Computed values

compound & theory & room-temperature resistivity [micro-ohm cm] \\
\hline
antifluorite Ir$_{2}$P & DFT (r2SCAN) & 3.9 \\